Calculated properties

[revPBE0] SiGeSb₂Se₆ in R-3, R-3 ordering, 0% unlike pairs (remark: doubtful: it includes the strain energy of another functional's geometry): energy relative to the R3 order = 1.756 meV/atom
[r2SCAN] Cd₂SiGeO₆ in R-3, R-3 ordering, 0% unlike pairs: energy relative to the R3 order = 11.87 meV/atom
[HSE06+D3] HfTiSnS6 in R-3, R-3 order with 0% unlike pairs: energy relative to the R3 order = 5.200 meV/atom
[HSE06] ScIn₃S₆ in R-3: energy relative to the R3 order = -8.467 meV/atom
[r²SCAN-L] Ca₂NiPdO₆ in R-3, R-3 ordering, 100% unlike pairs (remark: doubtful: it includes the strain energy of another functional's geometry): energy relative to the R3 order = 1.842 meV/atom
[vdW-DF3-opt2] HfZrSnSe₆ in R-3, R-3 ordering, 100% unlike pairs (remark: doubtful: it includes the strain energy of another functional's geometry): energy relative to the R3 order = 0.107 meV/atom
[SevenNet-l3i5 (machine-learned potential)] Zr₆O₃N in R32, R32 ordering, 0% unlike pairs: energy relative to the R3 order = 9.174 meV/atom
[HSE03] Mo3IrPtAl3 in P3, P3 order with 58% unlike pairs (remark: doubtful: it includes the strain energy of another functional's geometry): energy relative to the R3 order = -7.534 meV/atom